First-principles data

[DFT (r2SCAN)] Ta3Mn4Ga (P4/mmm): intraband plasma frequency = 3.66 eV, vF,rms = 4.83 ×10⁵ m/s, bulk resistivity × electron mean free path = 18.8 ×10⁻¹⁶ Ω m², ωp,min = 1.37 eV, maximum plasma energy ħω_p = 4.38 eV, figure of merit ρλ along the optimal transport axis = 13.3 ×10⁻¹⁶ Ω m²
[r2SCAN+rVV10] monoclinic U₂MnRb₂Se₆ (No. 12): intraband plasma frequency = 0.52 eV, vF,rms = 1.21 ×10⁵ m/s, bulk resistivity × electron mean free path = 235 ×10⁻¹⁶ Ω m², ωp,min = 0.03 eV, maximum plasma energy ħω_p = 0.83 eV, figure of merit ρλ along the optimal transport axis = 94.4 ×10⁻¹⁶ Ω m²
[DFT (r2SCAN)] cubic Mg₄ScY (No. 216): intraband plasma frequency = 3.80 eV, vF,rms = 3.70 ×10⁵ m/s, bulk resistivity × electron mean free path = 13.6 ×10⁻¹⁶ Ω m², spin polarization P of the electric current = 13 %
[DFT (r2SCAN)] tetragonal Pt₂LaO₄ (No. 88): intraband plasma frequency = 2.76 eV, vF,rms = 2.29 ×10⁵ m/s, bulk resistivity × electron mean free path = 23.8 ×10⁻¹⁶ Ω m², ωp,min = 0.63 eV, maximum plasma energy ħω_p = 3.35 eV, figure of merit ρλ along the optimal transport axis = 17.0 ×10⁻¹⁶ Ω m²
[DFT (r2SCAN)] orthorhombic SnNb₁₄Sb (No. 65): intraband plasma frequency = 4.41 eV, vF,rms = 4.14 ×10⁵ m/s, bulk resistivity × electron mean free path = 11.1 ×10⁻¹⁶ Ω m², ωp,min = 3.80 eV, maximum plasma energy ħω_p = 5.38 eV, figure of merit ρλ along the optimal transport axis = 7.36 ×10⁻¹⁶ Ω m²
[DFT (r2SCAN)] orthorhombic Sn₂GaV₂ (No. 64): intraband plasma frequency = 1.10 eV, vF,rms = 1.76 ×10⁵ m/s, bulk resistivity × electron mean free path = 77.8 ×10⁻¹⁶ Ω m², ωp,min = 0.70 eV, maximum plasma energy ħω_p = 1.37 eV, figure of merit ρλ along the optimal transport axis = 54.1 ×10⁻¹⁶ Ω m²
[DFT (r2SCAN)] tetragonal Cu₄RhSc₅ (No. 123): intraband plasma frequency = 4.81 eV, vF,rms = 4.91 ×10⁵ m/s, bulk resistivity × electron mean free path = 10.9 ×10⁻¹⁶ Ω m², ωp,min = 4.29 eV, maximum plasma energy ħω_p = 5.04 eV, figure of merit ρλ along the optimal transport axis = 9.77 ×10⁻¹⁶ Ω m²
[DFT (r2SCAN)] monoclinic Zn₄Au₃Mn (No. 12): intraband plasma frequency = 4.80 eV, vF,rms = 6.96 ×10⁵ m/s, bulk resistivity × electron mean free path = 15.9 ×10⁻¹⁶ Ω m², ωp,min = 4.42 eV, maximum plasma energy ħω_p = 5.05 eV, figure of merit ρλ along the optimal transport axis = 14.1 ×10⁻¹⁶ Ω m²
[DFT (r2SCAN)] orthorhombic ZnHf₄N₂ (No. 63): intraband plasma frequency = 3.60 eV, vF,rms = 5.35 ×10⁵ m/s, bulk resistivity × electron mean free path = 20.8 ×10⁻¹⁶ Ω m², ωp,min = 2.74 eV, maximum plasma energy ħω_p = 4.61 eV, figure of merit ρλ along the optimal transport axis = 12.2 ×10⁻¹⁶ Ω m²
[r2SCAN+U] orthorhombic Pu₂Na₃F₈ (No. 65): intraband plasma frequency = 0.71 eV, vF,rms = 0.78 ×10⁵ m/s, bulk resistivity × electron mean free path = 80.2 ×10⁻¹⁶ Ω m², ωp,min = 0.06 eV, maximum plasma energy ħω_p = 1.05 eV, figure of merit ρλ along the optimal transport axis = 38.2 ×10⁻¹⁶ Ω m²
[DFT (r2SCAN)] tetragonal GaYLa₂O (No. 123): intraband plasma frequency = 3.83 eV, vF,rms = 4.66 ×10⁵ m/s, bulk resistivity × electron mean free path = 16.2 ×10⁻¹⁶ Ω m²
[DFT (r2SCAN)] LaIr3Sn2 (P6/mmm): intraband plasma frequency = 4.07 eV, vF,rms = 5.52 ×10⁵ m/s, bulk resistivity × electron mean free path = 19.3 ×10⁻¹⁶ Ω m², ωp,min = 2.36 eV, maximum plasma energy ħω_p = 6.21 eV, figure of merit ρλ along the optimal transport axis = 9.06 ×10⁻¹⁶ Ω m²
[r2SCAN+rVV10] Ba2SnBiP (P21/m): intraband plasma frequency = 0.46 eV, vF,rms = 2.53 ×10⁵ m/s, bulk resistivity × electron mean free path = 703 ×10⁻¹⁶ Ω m², ωp,min = 0.29 eV, maximum plasma energy ħω_p = 0.63 eV, figure of merit ρλ along the optimal transport axis = 417 ×10⁻¹⁶ Ω m²
[DFT (r2SCAN)] tetragonal SnPd₁₅Y₄ (No. 123): intraband plasma frequency = 3.42 eV, vF,rms = 5.62 ×10⁵ m/s, bulk resistivity × electron mean free path = 25.1 ×10⁻¹⁶ Ω m², ωp,min = 2.66 eV, maximum plasma energy ħω_p = 3.74 eV, figure of merit ρλ along the optimal transport axis = 21.2 ×10⁻¹⁶ Ω m²
[DFT (r2SCAN)] tetragonal CrVNb₆ (No. 139): intraband plasma frequency = 5.37 eV, vF,rms = 4.09 ×10⁵ m/s, bulk resistivity × electron mean free path = 7.52 ×10⁻¹⁶ Ω m², ωp,min = 4.33 eV, maximum plasma energy ħω_p = 5.82 eV, figure of merit ρλ along the optimal transport axis = 6.28 ×10⁻¹⁶ Ω m²
[DFT (r2SCAN)] tetragonal AuPt₄La₂Sb₃ (No. 115): intraband plasma frequency = 3.60 eV, vF,rms = 5.30 ×10⁵ m/s, bulk resistivity × electron mean free path = 21.8 ×10⁻¹⁶ Ω m², ωp,min = 1.96 eV, maximum plasma energy ħω_p = 4.19 eV, figure of merit ρλ along the optimal transport axis = 16.5 ×10⁻¹⁶ Ω m²
[DFT (r2SCAN)] PtGeBi (P213): intraband plasma frequency = 2.76 eV, vF,rms = 3.74 ×10⁵ m/s, bulk resistivity × electron mean free path = 26.2 ×10⁻¹⁶ Ω m²
[DFT (r2SCAN)] trigonal AlMn₈Nb₂Ta (No. 156): intraband plasma frequency = 1.50 eV, vF,rms = 1.36 ×10⁵ m/s, bulk resistivity × electron mean free path = 32.9 ×10⁻¹⁶ Ω m², ωp,min = 1.06 eV, maximum plasma energy ħω_p = 2.13 eV, figure of merit ρλ along the optimal transport axis = 17.6 ×10⁻¹⁶ Ω m²
[DFT (r2SCAN)] hexagonal PtSrGe (No. 187): intraband plasma frequency = 5.39 eV, vF,rms = 5.99 ×10⁵ m/s, bulk resistivity × electron mean free path = 11.7 ×10⁻¹⁶ Ω m², ωp,min = 2.95 eV, maximum plasma energy ħω_p = 6.26 eV, figure of merit ρλ along the optimal transport axis = 9.43 ×10⁻¹⁶ Ω m²
[DFT (r2SCAN)] orthorhombic Ga₂In₂Pd₃ (No. 71): intraband plasma frequency = 6.18 eV, vF,rms = 9.21 ×10⁵ m/s, bulk resistivity × electron mean free path = 12.3 ×10⁻¹⁶ Ω m², ωp,min = 4.91 eV, maximum plasma energy ħω_p = 7.09 eV, figure of merit ρλ along the optimal transport axis = 9.60 ×10⁻¹⁶ Ω m²
[DFT (r2SCAN)] tetragonal Al₄InAg₃Ba₂ (No. 115): intraband plasma frequency = 4.11 eV, vF,rms = 5.53 ×10⁵ m/s, bulk resistivity × electron mean free path = 16.7 ×10⁻¹⁶ Ω m², ωp,min = 2.83 eV, maximum plasma energy ħω_p = 4.61 eV, figure of merit ρλ along the optimal transport axis = 13.1 ×10⁻¹⁶ Ω m²
[DFT (r2SCAN)] hexagonal GaPtPdLa (No. 187): intraband plasma frequency = 4.65 eV, vF,rms = 6.28 ×10⁵ m/s, bulk resistivity × electron mean free path = 15.3 ×10⁻¹⁶ Ω m², ωp,min = 3.61 eV, maximum plasma energy ħω_p = 5.08 eV, figure of merit ρλ along the optimal transport axis = 13.1 ×10⁻¹⁶ Ω m²
[DFT (r2SCAN)] orthorhombic PtVTa₂ (No. 40): intraband plasma frequency = 2.53 eV, vF,rms = 2.14 ×10⁵ m/s, bulk resistivity × electron mean free path = 19.2 ×10⁻¹⁶ Ω m², ωp,min = 2.21 eV, maximum plasma energy ħω_p = 2.71 eV, figure of merit ρλ along the optimal transport axis = 17.5 ×10⁻¹⁶ Ω m²
[DFT (r2SCAN)] tetragonal AlIr₂Mg₃Li₂ (No. 115): intraband plasma frequency = 5.66 eV, vF,rms = 8.03 ×10⁵ m/s, bulk resistivity × electron mean free path = 12.7 ×10⁻¹⁶ Ω m², ωp,min = 5.20 eV, maximum plasma energy ħω_p = 5.87 eV, figure of merit ρλ along the optimal transport axis = 11.8 ×10⁻¹⁶ Ω m²
[DFT (r2SCAN)] Ca2NiZn2 (Ibam): intraband plasma frequency = 2.28 eV, vF,rms = 3.45 ×10⁵ m/s, bulk resistivity × electron mean free path = 35.0 ×10⁻¹⁶ Ω m², ωp,min = 1.89 eV, maximum plasma energy ħω_p = 2.89 eV, figure of merit ρλ along the optimal transport axis = 22.7 ×10⁻¹⁶ Ω m²
[r2SCAN+rVV10] monoclinic Y₃Se₄ (No. 12): intraband plasma frequency = 3.22 eV, vF,rms = 6.24 ×10⁵ m/s, bulk resistivity × electron mean free path = 30.4 ×10⁻¹⁶ Ω m², ωp,min = 2.79 eV, maximum plasma energy ħω_p = 3.77 eV, figure of merit ρλ along the optimal transport axis = 22.3 ×10⁻¹⁶ Ω m²
[DFT (r2SCAN)] tetragonal AuPdTi₃ (No. 107): intraband plasma frequency = 2.86 eV, vF,rms = 3.12 ×10⁵ m/s, bulk resistivity × electron mean free path = 19.8 ×10⁻¹⁶ Ω m², ωp,min = 1.95 eV, maximum plasma energy ħω_p = 3.22 eV, figure of merit ρλ along the optimal transport axis = 15.9 ×10⁻¹⁶ Ω m²
[DFT (r2SCAN)] monoclinic Zn₂Ca₃Ba (No. 12): intraband plasma frequency = 2.45 eV, vF,rms = 3.11 ×10⁵ m/s, bulk resistivity × electron mean free path = 28.0 ×10⁻¹⁶ Ω m², ωp,min = 1.80 eV, maximum plasma energy ħω_p = 2.85 eV, figure of merit ρλ along the optimal transport axis = 22.5 ×10⁻¹⁶ Ω m²
[DFT (r2SCAN)] CaZn2Ge2 (P4/nmm): intraband plasma frequency = 5.28 eV, vF,rms = 10.7 ×10⁵ m/s, bulk resistivity × electron mean free path = 21.2 ×10⁻¹⁶ Ω m², ωp,min = 1.55 eV, maximum plasma energy ħω_p = 6.37 eV, figure of merit ρλ along the optimal transport axis = 15.0 ×10⁻¹⁶ Ω m²
[DFT (r2SCAN)] tetragonal Ga₂Ni₉Te (No. 123): intraband plasma frequency = 2.59 eV, vF,rms = 2.19 ×10⁵ m/s, bulk resistivity × electron mean free path = 20.0 ×10⁻¹⁶ Ω m², ωp,min = 1.48 eV, maximum plasma energy ħω_p = 3.00 eV, figure of merit ρλ along the optimal transport axis = 15.2 ×10⁻¹⁶ Ω m²
[DFT (r2SCAN)] monoclinic Ru₂Mg₃La₃ (No. 12): intraband plasma frequency = 3.03 eV, vF,rms = 3.28 ×10⁵ m/s, bulk resistivity × electron mean free path = 19.7 ×10⁻¹⁶ Ω m², ωp,min = 2.43 eV, maximum plasma energy ħω_p = 3.48 eV, figure of merit ρλ along the optimal transport axis = 15.6 ×10⁻¹⁶ Ω m²
[DFT (r2SCAN)] tetragonal Rh₄MgCa₂As₃ (No. 115): intraband plasma frequency = 3.21 eV, vF,rms = 3.40 ×10⁵ m/s, bulk resistivity × electron mean free path = 19.5 ×10⁻¹⁶ Ω m², ωp,min = 3.06 eV, maximum plasma energy ħω_p = 3.28 eV, figure of merit ρλ along the optimal transport axis = 17.8 ×10⁻¹⁶ Ω m²